Simulation summary

HSE06+D3 run on hexagonal HgO (remark: doubtful: two programs disagree under rev-vdW-DF2) finished: theoretical largest gap near E_F = 2.675 eV, theoretical HOMO-LUMO gap = 2.675 eV; vs expt.: HgO (Pnma): band gap = 2.2 eV
r2SCAN meta-GGA run on Ti-Ta-Mo-Ir compound TiTaMoIr, (110)-oriented film, ~9 Å thick, outermost Ir replaced by Ni finished: density of states within about 0.2 eV of the Fermi energy = 0.662 states/eV per atom
r2SCAN meta-GGA run on ScNiAl2 (Cmcm) finished: density of states within about 0.2 eV of the Fermi energy = 0.387 states/eV per atom
r2SCAN meta-GGA run on Y3AsTe2 (P-3m1), La substituting for Y (next to 3 As and 3 Te), 1 in 12 finished: a = 4.272 Å, length of lattice vector c = 10.69 Å, average nearest-neighbor distance at the 6-coordinate dopant site = 3.104 Å, relative change in volume per atom = 1.468 %
DFT (PBEsol) run on alpha-BiB3O6 finished: mean B–neighbor distance (3 nearest neighbors) = 1.404 Å
DFT (PBEsol) run on magnesium copper sulfide (MgCuS2) (P3m1) finished: density of states within about 0.2 eV of the Fermi energy = 0.623 states/eV per atom, Fermi velocity averaged over the Fermi surface = 2.984 10⁵ m/s
SG4 run on Ca-Tl compound CaTl3 (Pm-3m), V_{Tl}[0] defect, 32-atom simulation cell (remark: doubtful) finished: density of states within about 0.4 eV of the Fermi energy = 0.609 states/eV per atom
PBEsol+D3(BJ) run on InSb5Te9 (P31m) (remark: doubtful: it includes the strain energy of another functional's geometry) finished: energy of mixing ΔE_mix (reference states: Sb2Te3 and In2Te3, both in space group P-3m1) = -7.579 meV per atom
r2SCAN meta-GGA run on La-Pt-Pd-In compound LaPtPdIn (P-6m2) finished: density of states within about 0.2 eV of the Fermi energy = 0.466 states/eV per atom
r2SCAN meta-GGA run on Ta-Co-Al compound TaCoAl5 (P4/mmm), Pd_{Co} defect, 1/4 substitution finished: a = 4.080 Å, length of lattice vector c = 6.497 Å, average nearest-neighbor distance at the 8-coordinate dopant site = 2.501 Å, relative change in volume per atom = 2.026 %
MACE-MPA-0 (machine-learned potential) run on MoTaCN (P-3m1), B_{C} defect, 1/8 substitution finished: substitutional energy = 0.1 eV
r2SCAN meta-GGA run on Mo3S2Se4, V_{S}[0] defect (site 1 of 2) in a sheet, 27-atom simulation cell (remark: doubtful) finished: electron affinity χ = 4.4 eV
PET-OMat-S+D3(BJ) (machine-learned potential) run on magnesium manganese selenide (Mg2MnSe3) (Imm2) (remark: not the ground state) finished: mean atomic volume = 25 Å^3/atom
optB88-vdW run on Ca-Pt-Au-Al compound CaPtAuAl2 (P4/nmm), Ca_{Au}[0] defect, 30-atom simulation cell finished: density of states within about 0.4 eV of the Fermi energy = 0.503 states/eV per atom
DFT (PBEsol) run on BaCa3Pd (P63/mmc) (remark: doubtful) finished: density of states within about 0.2 eV of the Fermi energy = 0.931 states/eV per atom
HSE06 hybrid DFT run on BiBaS2F (P4/nmm), (101) surface, film thickness 11.8 Å finished: theoretical E_g^dir = 0.837 eV